DFT results

We ran LDA on Cs4Au2AsP (Amm2) and found that its energy of mixing from Cs2AuAs and Cs2AuP in the Cmcm structure is 0.062 meV/atom and its hole mass (harmonic mean over directions) is 0.805 m_e.